Calculated properties

With r2SCAN, we obtain for Nb4Mo8IrRh3 in Cm (-1.5% biaxial strain in the (001) plane) a N(E) within ~0.4 eV of E_F of 1.008 states/eV per atom, a total energy per atom referenced to zero strain of 12.07 meV atom⁻¹ and a mean biaxial stress (tension positive) of -8.355 GPa.